Computed values

Co3NiSi4 (R3), same cell size and shape as Co3PtSi4 / DFT (PBE) / DOS within ~0.2 eV of E_F: 0.433 states/eV per atom
CoNi2Mn (P2/m) / r2SCAN meta-GGA / DOS within ~0.2 eV of E_F: 0.845 states/eV per atom / average Fermi velocity: 3.098 10⁵ m/s / DOS spin polarization near E_F: -58.74 % / maximum spin magnetic moment on a single atom: 3.343 μB
ordered Sn0.5Ge0.5 (F-43m) / DFT (PBEsol) (remark: doubtful) / DOS within ~0.2 eV of E_F: 0.045 states/eV per atom
Au2CoAl (P3m1), at 2.5 GPa / BLYP / DOS within ~0.2 eV of E_F: 0.626 states/eV per atom / average Fermi velocity: 3.881 10⁵ m/s / DOS spin polarization near E_F: -33.44 % / maximum spin magnetic moment on a single atom: 1.006 μB
Pt2Pd2GeSi3 (Pm), under biaxial strain of -1.6% in the (001) plane / DFT (PBEsol) / DOS within ~0.2 eV of E_F: 0.292 states/eV per atom / strain energy per atom: 5.730 meV per atom / average in-plane normal stress (+ tensile, − compressive): -3.762 GPa
antifluorite Rh2P, same cell size and shape as Rh2As / MS2 / DOS within ~0.2 eV of E_F: 0.350 states/eV per atom / average Fermi velocity: 8.051 10⁵ m/s
AsNbS4 (P-6m2) / DFT (PBE) / DOS within ~0.2 eV of E_F: 0.670 states/eV per atom
PdSe (P63/mmc) / r2SCAN meta-GGA / DOS within ~0.2 eV of E_F: 0.444 states/eV per atom / average Fermi velocity: 4.627 10⁵ m/s